{"formula": "Sc4C3(100) with a t-ZrO2(001) overlayer", "xc": "r2SCAN+rVV10 with HSE06 band edges", "valence offset (film less substrate) [eV]": -4.47, "conduction offset (film less substrate) [eV]": 0.26}
{"formula": "Fm-3m VH2(110) on F-43m InAs(110)", "xc": "r2SCAN+rVV10", "shortest distance across [Å]": 2.43, "interface dipole [eV]": -0.55}
{"formula": "BeSe(110) with a TiO(001) overlayer", "xc": "r2SCAN+rVV10", "shortest distance across [Å]": 1.59, "interface dipole [eV]": -1.09}
{"formula": "NdRhO3(100) with a P(010) overlayer", "xc": "r2SCAN+rVV10 with HSE06 band edges", "remark": "4f levels left out", "valence offset (film less substrate) [eV]": 1.41, "conduction offset (film less substrate) [eV]": -0.46}
{"formula": "bilayer Re3Se4Cl", "xc": "r2SCAN+rVV10", "work of separation [J/m²]": 0.35, "shear stiffness [GPa/nm]": 19.8, "gap between the layers' outermost nuclei [Å]": 0.201}
{"formula": "amorphous Al0.9Hf0.1O1.33N0.15 on GaN", "xc": "r2SCAN with hybrid band edges", "remark": "a learned potential made the glass", "hole barrier [eV]": 1.112}
{"formula": "InGaP (In fraction 0.625)/InGaAs (In fraction 0.125) heterostructure, pseudomorphic on GaAs(001)", "xc": "HSE06 + spin-orbit coupling", "electron barrier from the first layer into the second [eV]": -0.187, "hole barrier from the first layer into the second [eV]": -0.468, "calculated first layer's gap [eV]": 1.745, "calculated second layer's gap [eV]": 1.089}
{"formula": "Mo_Ti at the TiSi(010)/Si(110) interface", "case": "incorporated dose: 0.8x10^14 at/cm2", "xc": "r2SCAN meta-GGA", "remark": "the contact is strongly strained; an idealized interface; this method failed its lab check", "segregation energy (from the interior of TiSi) [eV]": -0.27}